Within DFT (r2SCAN), KNaB12H12 (P1) is found to have an average electron effective mass of 0.56 m_e.
Within DFT (r2SCAN), AgPbInF$_{6}$ (silver lead indium fluoride) (P4$_{2}$nm) is found to have an average electron effective mass of 1.10 m_e.
Within r2SCAN+U, LiCrV$_{2}$O$_{7}$ (lithium chromium vanadium oxide) (C2) is found to have an average electron effective mass of 2.30 m_e.
Within DFT (r2SCAN), half-Heusler LuNiSb (F$\bar{4}$3m) is found to have an average electron effective mass of 0.62 m_e.